DFT results

Crystal	System	Functional	r(H–C) for the bond being formed [Å]	Forming-bond H-C Mayer BO
TS for gas-phase protolytic ligand exchange between Co(CH2CHCH2)(CO)3 and HN(CH3)2 forming Co(N(CH3)2)(CO)3 with release of CH3CHCH2	along the triplet reaction coordinate	ωB97X-D3(BJ)	1.40	0.64